Calculated properties

BaGeSi (space group Pnma, #62) by r²SCAN → theoretical band gap 0.95 eV
zinc beryllium sulfide (ZnBe4S5) (space group I-4, #82) by r²SCAN → ε_elec from r2SCAN 5.07